At the r2SCAN ΔSCF on r2SCAN+rVV10 geometries level, a C atom (in CO; bonded to O, and to 4 W of the surface) of reacted tricarbonyl(1,3-cyclohexadiene)ruthenium (split into C8H8O2Ru (on W) and CO (on W)) on pristine W(110) (coverage 0.88 per nm²) (remark: not checked against measurements; other products may be lower) shows a core-level C 1s binding-energy shift (relative to C bonded to O and Ru in gaseous Ru(chd)(CO)3, after adding the adsorbate-free surface's work function) of -3.36 eV, an initial-state part of the C 1s shift (relative to C bonded to O and Ru in gaseous Ru(chd)(CO)3, after adding the adsorbate-free surface's work function) of -0.06 eV and a final-state (screening) part of the C 1s shift (relative to C bonded to O and Ru in gaseous Ru(chd)(CO)3, after adding the adsorbate-free surface's work function) of -3.30 eV. At the transition-state theory with Eckart tunneling on PBE0-D3(BJ)//ωB97X-D3(BJ) level, the gas-phase ligand exchange SiH2Cl2 + SiH2Cl2 → SiHCl3 + SiH3Cl (remark: not checked against measurements) shows a log10 of the rate constant in cm³ molecule⁻¹ s⁻¹ (100 °C, high-pressure limit) of -36.5, a log10 of the rate constant in cm³ molecule⁻¹ s⁻¹ (200 °C, high-pressure limit) of -31.8, a log10 of the rate constant in cm³ molecule⁻¹ s⁻¹ (300 °C, high-pressure limit) of -28.7 and a log10 of the rate constant in cm³ molecule⁻¹ s⁻¹ (400 °C, high-pressure limit) of -26.6. According to transition-state theory on optB88-vdW//r2SCAN+rVV10, tetrakis(dimethylamido)hafnium adsorbed on a full inhibitor layer of methanesulfonic acid (bound by MeSO3H + OH* → CH3SO3* + H2O; 3.4 per nm²) on amorphous SiO2 with 4.1 OH per nm² (1.45 nm² cell, gas at 10 Pa) (remark: not checked against measurements; one patch of a glass that a learned potential made; the adsorbed precursor has a lower state, perhaps behind a barrier; the slab has a lower form; with estimated vibrations) has a log10 of the equilibrium fractional coverage by the intact molecule, ignoring reactions (250 °C) of -8.5. According to r2SCAN+rVV10, a vacuum-separated Hf0.5Zr0.5O2 (100) slab containing 12 cation planes and constructed from the non-centrosymmetric orthorhombic structure (space group Pca2_1) (polar axis c, Hf and Zr in alternate planes, bare) (remark: not checked against measurements; the k-mesh can miss a band edge) has an electron affinity (from the bulk band edge, polarization's positive face) of 3.19 eV and an electron affinity (from the bulk band edge, polarization's negative face) of 3.65 eV.